Simulation summary

At the RPBE level, W<sub>5</sub>Si<sub>3</sub> (pentatungsten trisilicide) in I4/mcm, #140 (remark: not checked against measurements) shows a ρλ along the a axis at constant λ of 15.1 ×10⁻¹⁶ Ω m², a ρ₀λ product along c (constant mean free path approximation) of 17.4 ×10⁻¹⁶ Ω m² and a (ρ₀λ)_avg, average over transport directions, constant mean free path of 15.8 ×10⁻¹⁶ Ω m².

At the r²SCAN + SOC level, La3Pt2 in R-3 (r2SCAN structure) shows a ρλ along the a axis at constant λ of 37.9 ×10⁻¹⁶ Ω m², a ρ₀λ product along c (constant mean free path approximation) of 32.7 ×10⁻¹⁶ Ω m² and a resistivity times electron mean free path (same λ for all states, from the directional mean of the conductivity) of 36.0 ×10⁻¹⁶ Ω m².